First-principles data

| compound | system | functional | remark | result |
|---|---|---|---|---|
| Ge(100)-(2×1) with one H on each dimer atom and adsorbed N2H4 | molecular adsorption, coverage 0.78 nm⁻² | r2SCAN+rVV10 | - | net atoms-in-molecules (Bader) charge on the adsorbate -0.01 e; vacuum energy level shift on adsorption -0.13 eV |
| 4H-SiC | Ta substituting for C, 4H phase, Ta displaced from the quasi-cubic C site on relaxation, +1 charge state, without phonon-electron scattering, isotropic average | PBEsol (partly with r2SCAN force constants) + T-matrix and Boltzmann transport | the same calculation in r2SCAN missed its lab check on dopants that give free carriers; the defect's scattering is probably a little low; from a small supercell, whose images affect the defect strongly | κ_lat(300 K) at a defect concentration of 1×10¹⁷ cm⁻³ 417 W/m·K; lattice thermal conductivity at 300 K for a defect concentration of 1 × 10¹⁸ cm⁻³ 373 W/m·K; lattice thermal conductivity (LTC) with 1 × 10^19 defects/cm^3 at T = 300 K 249 W/m·K; lattice thermal conductivity at 300 K for a defect concentration of 1 × 10²⁰ cm⁻³ 95.2 W/m·K |